Calculated properties

1. diffusion of the Ti vacancy along the (113) twin boundary in C54 TiSi2, taking a as the shortest and c as the longest cell axis: RPBE (remark: not checked against measurements; may depend on the cell's width) migration energy in the plane, orthogonal to [1-10] 2.54 eV, migration barrier along the easiest direction, referenced to bulk -1.03 eV, migration barrier in the easiest direction minus the bulk's, plus the segregation energy -2.48 eV
2. non-crystalline In-Zn oxide of metal composition In:Zn = 1:3, O atom (bonded to 1 In and 3 Zn at 1.90 to 2.16 Å), quenched structure 7, no defects: DFT (r2SCAN) (remark: such values missed their lab check; a learned potential made the glass) C_Q(¹⁷O) 3.54 MHz, EFG tensor asymmetry 0.63
3. Al2O3 layer on the (0001) surface of Al0.25Ga0.75N, Al atom (bonded to 1 O at 1.77 Å, 1 F at 1.79 Å and 2 N at 1.86 to 1.89 Å; bonded to the added F; 0.6 Å into the Al0.25Ga0.75N from the interface at the Ga face (0001) of Al0.25Ga0.75N) at an N vacancy with added F (charge 0; 0.6 Å into the Al0.25Ga0.75N from the interface at the Ga face (0001) of Al0.25Ga0.75N) in a stack: r2SCAN ΔSCF on HSE06 geometries (remark: atoms' shifts narrowly missed their lab check; one small model of the interface; the glass has partly ordered; the frozen core made Al's shifts 12% off in test molecules) Al 2p core-level shift (CLS) from the mean binding energy inside the Al0.25Ga0.75N in the absence of the defect 1.06 eV
4. β-Si3N4(0001) surface with 6.0 NH2 and 6.0 NH groups per nm², Si atom (in Cl5H5HfN3Si2; bonded to 2 N, 2 Cl and Si) of the adsorbed product of the step Hf-N-H* + Si2Cl6 → Hf-N-Si(SiCl3)Cl2* + HCl (earlier: HfCl4 binds at N-H and loses Cl as HCl, then NH3 replaces the grafted group's Cl with NH2, releasing HCl (three times); SiCl3 = trichlorosilyl), θ = 0.67 nm⁻²: PBEsol ΔSCF on r2SCAN+rVV10 geometries (remark: its lab check passed, but had no case like this; the product may have lower forms) BE(Si 2p3/2) relative to E_vac of the surface prior to adsorption (single-line experimental calibration) 104.83 eV, Si 2p3/2 chemical shift referenced to the substrate's own Si 2p3/2 line 0.28 eV
5. amorphous In-Ga-Zn oxide (In:Ga:Zn = 3:2:1), O atom (bonded to 2 Ga and 1 Zn; 3.41 Å from the defect) at an O vacancy (charge +2; the missing O was bonded to 1 In, 1 Ga and 2 Zn; nearest metals Ga at 2.3 Å, Zn at 2.3 Å, Zn at 2.5 Å, In at 2.6 Å and Zn at 3.1 Å): LAK on r2SCAN geometries (remark: such values missed their lab check; a learned potential made the glass) C_Q(¹⁷O) 5.07 MHz
6. non-crystalline Ga-Zn oxide of metal composition Ga:Zn = 2:1, Ga atom (bonded to 4 O at 1.79 to 1.87 Å) (the lower in coupling of 2 such), quenched structure 4, no defects: DFT (r2SCAN) (remark: such values missed their lab check; a learned potential made the glass) ⁷¹Ga quadrupole coupling constant (C_Q) 11.6 MHz, EFG tensor asymmetry 0.85
7. titanium (space group P63/mmc, No. 194), Li at a substitutional site (Li_Ti): RPBE on r2SCAN geometries (remark: not checked against measurements) solution energy of Li relative to bulk Li 0.85 eV
8. reaction WBr5(g) + 9 SiH3Cl(g) → WSi2(s) + 5/2 SiBr2(g) + 9/2 SiCl2(g) + 27/2 H2(g): CCSD(T) with measured sublimation enthalpies and rev-vdW-DF2's formation energy of the solid ΔH_298K for the reaction 5.26 eV
9. amorphous HfO2 with 6.7 F per nm², F atom (bonded to W; one of 3 alike) of intact adsorbed WF6, coverage 0.84 per nm²: r2SCAN on r2SCAN+rVV10 geometries (remark: one small patch, and a learned potential made the glass; the surface is metastable, as it has a lower form; a bond of the surface opens) F Bader charge (ground state) -0.55 e, Bader charge of F with the core hole (hole charge included) 0.07 e, increase in the adsorbate's Bader electron population with the core hole (an overestimate of the charge transfer) 0.29, range (max − min) of F 1s shifts over like atoms in the initial-state approximation 0.17 eV
10. clean RuAl(110) surface, Ru atom (bonded to 6 C, and to 2 Ru and 2 Al of the surface) of intact adsorbed RuCp2, θ = 1.00 nm⁻²: r2SCAN ΔSCF on r2SCAN+rVV10 geometries (remark: its lab check passed, but had no case like this; partly dissociated, with a bond stretched by over 18%; at best metastable, as a reacted form is lower; less sure for a transition metal in a compound) Ru 3d5/2 chemical shift referenced to the substrate's own Ru 3d5/2 line 1.03 eV, initial-state term of ΔEB(Ru 3d5/2) relative to the substrate line 1.16 eV, core-hole screening contribution to the Ru 3d5/2 BE shift relative to the substrate signal -0.13 eV
11. SiH3SiH2SiH2/Si-terminated Mo3Si(110) with an Br precoverage of 7.4 nm⁻², lateral cell area: 1.35 nm²: rev-vdW-DF2 shortest adsorbate-surface Si-Si bond length 2.32 Å, nearest surface Mo distance from adsorbate Si 2.86 Å, nearest surface Mo distance from adsorbate H 1.93 Å, longest Si–H bond in the adsorbed species 1.62 Å, d_Si–Si of the adsorbed species 2.35 Å
12. hexagonal boron nitride, complex formed by an O atom occupying a N lattice site and a Si atom occupying a B lattice site (O_N–Si_B), at the measured lattice, charge +1, spin 1/2, about Cs symmetry, nucleus: B with 3 N at 1.42 to 1.47 Å, 2.65 Å from the atom with the most spin, mean of 2 alike: hybrid DFT (HSE06) boron-11 quadrupole coupling constant (QCC) 3.69 MHz, asymmetry parameter of the electric-field-gradient (EFG) tensor 0.16, spin density integrated over the atom's Voronoi cell 0.006 electrons, local p-channel spin population (PAW-sphere projection) 0.002 electrons
13. tantalum carbide (space group Fm-3m, No. 225), Br at a vacancy trap on the Ta sublattice, Br surrounded by 5 Ta and 9 C, with matrix C pushed off the regular sites: DFT (r2SCAN) (remark: rough, from a coarse k-mesh) relaxation volume 9.3 Å³
14. (101)-oriented α-cristobalite SiO2 with surface fluorine at an areal density of 4.9 × 10¹⁴ cm⁻², one impact of a neutral 25 eV Ar atom, at normal incidence onto a 0 K slab, aimed 0.1 Å from the highest Si, flight line 0.72 Å from F (height 1.3 Å above the top) and 0.10 Å from Si (depth 0.1 Å below the top): RPBE molecular dynamics (remark: not checked against measurements; one trajectory, not a mean) kinetic energy Ek of Ar after scattering from the surface 2.15 eV, E_f/Ei of the scattered Ar 8.6 %
15. amorphous Ga-Zn oxide (Ga:Zn = 1:2), Ga atom (neighbours O at 1.84, 1.88 and 1.91 Å; H at 1.54 Å; nearest metal Zn at 2.79 Å; 1.54 Å from the defect) at an O vacancy holding one H (charge -1; as H on metal; the missing O was bonded to 3 Ga; nearest metals Ga at 1.5 Å, Ga at 1.9 Å, Ga at 2.0 Å, Zn at 2.5 Å and Zn at 3.4 Å): LAK ΔSCF on r2SCAN geometries (remark: not checked against measurements; a learned potential made the glass; it may ionize in a larger cell; metals trap two of the electrons, and in HSE06 such forms are almost never as stable as charge +1; without the cell's charged background, about 0.2 eV higher per unit of positive charge) Ga 2p BE shift vs. mean Ga BE of the defect-free film -0.47 eV
16. 1T-HfS2 (space group P-3m1), Bi on Hf's site: DD-RSH-CAM (remark: spin-orbit coupling matters here, and is left out; may be too shallow; a less sure level; this method missed its lab check) E(-/0) - E_VBM 0.47 eV, E_CBM - E(-/0) 1.59 eV
17. m-zirconia, complex formed by a Nb atom occupying a Zr lattice site and a Sc atom occupying a Zr lattice site (Nb_Zr–Sc_Zr), lowest-energy structure taken separately for each charge: hybrid DFT (HSE06) (remark: not checked against measurements) Ω_rel for q = -1 with EF at the valence-band maximum -2.2 Å³, V_rel (q = -1, EF = CBM) -1.7 Å³
18. gas-phase oxygen atom transfer reaction MoBr4 + N2O → MoOBr4 + N2: PW6B95-D3(BJ) on a saddle from the learned potential OrbMol-v2 (remark: not checked against measurements; DFT didn't confirm this saddle; a far lower saddle may exist) electronic energy of the transition state with respect to the separated reactants, triplet pathway 159.0 kJ mol⁻¹
19. amorphous oxide with a metal composition of In:Ga:Zn = 1:3:2, In atom (bonded to 6 O; 3.84 Å from the defect) at interstitial H (charge -1; as a hydroxyl; nearest metals Zn at 2.4 Å, Zn at 2.4 Å, Zn at 2.4 Å, Ga at 2.6 Å and In at 2.7 Å): LAK on r2SCAN geometries (remark: such values missed their lab check, which had only other elements; a learned potential made the glass; metals trap two of the electrons, and in HSE06 such forms are almost never as stable as charge +1; includes a lasting rearrangement of the glass; the sign means little, as η is near 1) indium-115 quadrupolar coupling C_Q 188 MHz
20. reaction NH2* → NH* + H* on Al-terminated D023-ZrAl3(110): harmonic transition-state theory on RPBE//rev-vdW-DF2 base-10 logarithm of the forward reaction rate constant in s⁻¹ at 200 °C -1.4, base-10 logarithm of the forward reaction rate constant in s⁻¹ at 300 °C 1.2, base-10 logarithm of the forward reaction rate constant in s⁻¹ at 400 °C 3.0, log10 of the reverse rate constant in s⁻¹ at 300 °C, per site at unit coverages 3.1
21. diamond (carbon), In at a substitutional site (In_C), charge 0, spin 1/2, about C3v symmetry, nucleus: C with 4 C at 1.49 to 1.56 Å, 1.49 Å from the atom with the most spin, mean of 3 alike: r2SCAN on HSE06 geometries (remark: in a test radical the isotropic part was over 25% off the all-electron value) A_iso(¹³C) -15.4 MHz, axial component b of the carbon-13 hyperfine tensor (A∥ = a + 2b) 2.37 MHz
22. reactant complex (RC) of the protolysis Ta(OH)3Br2(g) + H2O(g) → Ta(OH)4Br(g) + HBr(g), S = 0: r2SCAN-D4//ωB97X-D3(BJ) (remark: not checked against measurements) ΔH(298 K) relative to separated reactants -61.2 kJ mol⁻¹
23. homogeneous gas-phase silylation step GeH4 + SiH2Cl2 → GeH3SiHCl2 + H2: CCSD(T)//ωB97X-D3(BJ) (remark: not checked against measurements; its basis overbinds saddles with such heavy atoms, so the barrier is probably too low) singlet TS enthalpy relative to isolated reactants (T = 298 K) 271.0 kJ mol⁻¹
24. additional F atom in a-TiN, in one cell, at the highest saddle of the easiest endless path, with nearby atoms Ti 2.03, Ti 2.03, Ti 2.09, N 2.23 Å away, without zero-point energy: PBEsol on rescaled r2SCAN geometries (remark: not checked against measurements; the glass itself settled at a site, which makes this unsure; a most stable site has a host atom moved to another place, and a lower one may have been missed; for H in metallic glasses such barriers are mostly above the measured ones; a learned potential made the glass) diffusion activation energy 3.23 eV